At the r2SCAN ΔSCF on r2SCAN+rVV10 geometries level, a surface Al atom (bonded to 5 O, and to S of the adsorbate; 2.0 Å below the adsorbate-free surface's top heavy atom) beside intact adsorbed EtSH on amorphous Al₂O₃ with a surface OH density of 7.2 nm⁻² (coverage 0.90 per nm²) (remark: its lab check passed, but had no case like this; one small patch, and a learned potential made the glass; the surface is metastable, as it has a lower form; its calibration, in a metal, may not carry over) shows an Al 2p3/2 core-electron binding energy (CEBE) from the adsorbate-free substrate's vacuum level on a scale anchored to one measured line of 79.83 eV.